Computed values

At the r²SCAN-L level, ScPd4As2 (scandium palladium arsenide) [P42/mnm, No. 136] shows an electronic density of states near the Fermi level (within about 0.4 eV) of 0.572 states/eV per atom.
At the r2SCAN meta-GGA level, Mn2IrSi (manganese iridium silicide) [F-43m, No. 216] (remark: doubtful) shows an electronic density of states near the Fermi level (within about 0.4 eV) of 0.554 states/eV per atom, an electron spin polarization in an energy window around EF of 98.50 % and a maximum site-projected spin moment of 3.377 μB.